{"formula": "AlZn3Zr4", "sg": "P4/mmm", "xc": "r2SCAN+SOC", "density of states within about 0.2 eV of the Fermi energy [states/eV per atom]": 0.627}
{"formula": "HfMn3Ta2", "case": "(110)-oriented slab, ~9 Å thick", "xc": "r²SCAN", "density of states within about 0.2 eV of the Fermi energy [states/eV per atom]": 0.704, "spin polarisation near the Fermi level [%]": -46.03, "maximum atom-resolved spin moment [μB]": 2.982}
{"formula": "Al3Ge2Mg3Pd", "sg": "P-62m", "case": "(10-10) surface, film 5.8 angstroms in thickness", "xc": "HSE06", "density of states within about 0.2 eV of the Fermi energy [states/eV per atom]": 0.231}
{"formula": "NbNi", "sg": "P4/mmm", "case": "(110) surface, 5.7 Å film", "xc": "LDA", "density of states within about 0.2 eV of the Fermi energy [states/eV per atom]": 1.023}
{"formula": "Au2Mg4Ni", "sg": "R-3m", "xc": "LDA", "density of states within about 0.2 eV of the Fermi energy [states/eV per atom]": 0.369}
{"formula": "HfRu3Zr2", "sg": "P-3m1", "case": "(10-10) surface, film 11.8 angstroms in thickness", "xc": "r²SCAN", "density of states within about 0.2 eV of the Fermi energy [states/eV per atom]": 0.423}
{"formula": "Au2RhY", "sg": "I-4m2", "case": "(100) surface, film 8.3 angstroms in thickness", "xc": "PBEsol", "density of states within about 0.2 eV of the Fermi energy [states/eV per atom]": 0.400}
{"formula": "Sr2Cu", "sg": "I4/mcm", "case": "(101) surface, 10.3 Å film", "xc": "rev-vdW-DF2", "density of states within about 0.2 eV of the Fermi energy [states/eV per atom]": 0.796}
{"formula": "Ag4Al3", "sg": "Cm", "case": "(010) surface, film 4.4 angstroms in thickness", "xc": "HSE06", "density of states within about 0.2 eV of the Fermi energy [states/eV per atom]": 0.405}
{"formula": "AgCo4Se8", "sg": "F-43m", "case": "(001) surface, film 14.9 angstroms in thickness", "xc": "HSE12", "density of states within about 0.2 eV of the Fermi energy [states/eV per atom]": 0.260}
{"formula": "AgSb5Sn4", "sg": "I4/mmm", "xc": "LDA", "density of states within about 0.2 eV of the Fermi energy [states/eV per atom]": 0.531}
{"formula": "Ca3Si4Zn2", "sg": "C2/m", "case": "(010) surface, film 8.2 angstroms in thickness", "xc": "LDA", "density of states within about 0.2 eV of the Fermi energy [states/eV per atom]": 0.398}
{"formula": "BaZnAl3", "case": "(100) film, about 13 Å thick", "xc": "HSE06", "remark": "doubtful", "density of states within about 0.2 eV of the Fermi energy [states/eV per atom]": 0.379}
{"formula": "Ag3Pt2", "sg": "P42/m", "case": "(110) surface, film 8.9 angstroms in thickness", "xc": "r2SCAN+SOC", "density of states within about 0.2 eV of the Fermi energy [states/eV per atom]": 0.584}
{"formula": "Sc5Co4Pd", "sg": "P4/mmm", "case": "(110) surface, 6.5 Å film", "xc": "vdW-DF2", "density of states within about 0.2 eV of the Fermi energy [states/eV per atom]": 0.949}
{"formula": "HfNb2Sb", "sg": "Cmcm", "case": "(001) surface, film 5.3 angstroms in thickness", "xc": "AM05", "density of states within about 0.2 eV of the Fermi energy [states/eV per atom]": 0.992}